Calculated properties

O-covered W(110) (0.50 ML, threefold sites, 2×1), surface W atom (bonded to H, 2 O and 10 W; 1.1 Å below the adsorbate-free surface's top heavy atom) beside the adsorbed product of the step N2H4 → NHNH2* + H* (N2H4 dissociates at a bond to H), at a coverage of 0.88/nm² by PBEsol ΔSCF on r2SCAN+rVV10 geometries (remark: its lab check passed, but had no case like this; the product may have lower forms) → W 4f7/2 binding energy (referenced to the Fermi level, calibrated to one measured line) 31.77 eV, W 4f7/2 chemical shift referenced to the substrate's own W 4f7/2 line 0.38 eV